r2SCAN predicts that the tetragonal MnNi2(1 1 6) surface (space group I4_1/amd, #141) has a work function Φ of 4.57 eV.
r2SCAN predicts that the orthorhombic MnFeGa(1 0 3) surface (space group Pnma, #62) has a work function Φ of 4.36 eV.
r2SCAN predicts that the tetragonal FePd5As(1 1 3) surface (space group P4/mmm, #123) has a work function Φ of 4.86 eV.
r2SCAN predicts that the tetragonal TmMn4Si2(1 0 0) surface (space group P4_2/mnm, #136) has a work function Φ of 3.62 eV.
r2SCAN predicts that the monoclinic MnSiB(0 0 1) surface (space group P2_1/m, #11) has a work function Φ of 4.47 eV.
r2SCAN predicts that the L10 MnPt(1 0 1) surface has a work function Φ of 4.92 eV.
r2SCAN gives the orthorhombic ScTcGa(0 3 1) surface (space group Imma, #74) a work function Φ of 3.77 eV.
r2SCAN gives the (001) surface of Sc3RuSi3 (space group Pnma) a work function Φ of 3.54 eV.
r2SCAN predicts that the rhombohedral Y2CoRu3(01-12) surface (space group R-3m, #166) has a work function Φ of 3.42 eV.
r2SCAN gives the orthorhombic MnNi5(0 1 0) surface (space group Cmmm, #65) a work function Φ of 4.64 eV.
r2SCAN+rVV10 gives the orthorhombic Ho5Al2Bi2(1 0 0) surface (space group Cmce, #64) a work function Φ of 4.25 eV.
r2SCAN predicts that the cubic W2Co21B6(1 1 1) surface (space group Fm-3m, #225) has a work function Φ of 4.52 eV.